{"formula": "F8PbSr3", "sg": "Pm-3m", "xc": "PBEsol+D3", "formation energy [eV per atom]": -3.9}